First-principles data

| compound | system | method | remark | result |
|---|---|---|---|---|
| SiH3OC(CH3)(CHC(CH3)(O))* → acac* + SiH3* on Mo(110) | acac: acetylacetonate | RPBE//rev-vdW-DF2 | a lower, chelated state may have been missed; it probably has a faster way to split | barrier height from the adsorbed reactant to the transition state 0.30 eV |
| decomposition of surface-bound CH3CH(CH3)CHC(CH3)CH3 to surface-bound CH3C(CH3)CHC(CH3)CH3 and hydrogen adatom on Ru(10-15) | - | r²SCAN+rVV10//rev-vdW-DF2 | the same calculation in rev-vdW-DF2 missed its lab check | barrier height from the adsorbed reactant to the transition state 0.23 eV; E_a,app (from the gas-phase reactant) -2.15 eV |
| CH3NC(CH3)NCH2(a) → CH3NC(CH3)NCH(a) + H(a) on NiAl(110)-Al/Ni | - | rev-vdW-DF2 | this method missed its lab check | barrier height from the adsorbed reactant to the transition state 0.69 eV; E_a,app (from the gas-phase reactant) -1.71 eV |
| splitting of chemisorbed SiClN(CH3)2 into adsorbed SiN(CH3)2 and a chlorine adatom on Si-terminated MoSi2(112) with the tetragonal structure | - | rev-vdW-DF2 | this method missed its lab check | barrier height from the adsorbed reactant to the transition state 0.43 eV |